Simulation summary

According to LAK on r²SCAN geometries, a Zn atom (bonded to 4 O at 1.93 to 1.96 Å) in amorphous InGaZnO4 (a-InGaZnO4) (defect-free quenched configuration #5) (remark: such values missed their lab check; a learned potential made the glass) has a quadrupole coupling C_Q of ⁶⁷Zn of -13.5 MHz.